Calculated properties

Calculations on a Xe atom (no bond to the surface) of reacted XeF2 (split into Xe (with no bond to the surface), F (on Si) and CH3F (with CH3 from the slab, with no bond to the surface)) on α-cristobalite SiO2(101) with 2.4 OSiMe3 and 2.4 OH per nm² (coverage 0.61 per nm²) with r2SCAN ΔSCF on r2SCAN+rVV10 geometries (remark: not checked against measurements; one of several forms of this termination; other products may be lower) yield a xenon 3d5/2 core-electron binding energy shift (ΔCEBE) from Xe bonded to 2 F in gaseous XeF₂ of -4.41 eV, an initial-state contribution to the Xe 3d5/2 core-level shift relative to Xe bonded to 2 F in gas-phase XeF₂ of -3.47 eV and a final-state component ΔE_final of the Xe 3d5/2 shift from Xe bonded to 2 F in XeF₂ gas of -0.94 eV.